| Formula | Symmetry | Theory | Result | experiment |
|---|---|---|---|---|
| tetragonal BeScP | P4/nmm, No. 129 | r²SCAN | crystal density 3.45 g/cm^3; E_coh 4.52 eV/atom; DOS at the Fermi level 0.31 per eV per atom | - |
| Li5Fe3S6 | Cm | r²SCAN | crystal density 2.63 g/cm^3; energy relative to the most stable decomposition products 19 meV atom⁻¹; E_coh 3.89 eV/atom | - |
| tetragonal MoMn₂O₅ | I4₁/amd, No. 141 | r²SCAN | crystal density 4.31 g/cm^3; energy relative to the most stable decomposition products 120 meV atom⁻¹; E_coh 5.29 eV/atom | - |
| orthorhombic RhBiTe | Pmn2₁, No. 31 | r²SCAN | crystal density 9.93 g/cm^3; energy relative to the most stable decomposition products -73 meV atom⁻¹; E_coh 3.75 eV/atom; DOS at the Fermi level 0.222 per eV per atom | RhBiTe (pyrite type): density 10.61 g/cm³ (298 K, X-ray density) |
| cubic Lu₂BaO₄ | Fd3̄m, No. 227 | r2SCAN+rVV10 | crystal density 7.89 g/cm^3; E_coh 6.84 eV/atom | - |
| monoclinic (C₃H₆O)(Br₂) | C2/c, No. 15 | r2SCAN+D4 | crystal density 2.27 g/cm^3; energy relative to the most stable decomposition products 156 meV atom⁻¹ | - |
| tetragonal Li₂KBAs₂ | I4/mmm, No. 139 | r²SCAN | crystal density 2.64 g/cm^3; energy relative to the most stable decomposition products 102 meV atom⁻¹; E_coh 3.17 eV/atom | - |
| trigonal Zr₂ScLiS₆ | P3̄1m, No. 162 | r2SCAN+rVV10 | crystal density 3.32 g/cm^3; energy relative to the most stable decomposition products 20 meV atom⁻¹; E_coh 5.50 eV/atom | - |